formula; symmetry; method; formation energy with respect to competing phases [meV atom⁻¹]
Rb₂TlIn₂; I4/mmm; r2SCAN+rVV10; -14